First-principles data

With PBEsol, we obtain for a $\mathrm{Ru_{Fe}}$ center in As1 Co1 Fe1 (space group P$\bar{6}$2m) (1 in 9) a substitution energy of 0.13 eV.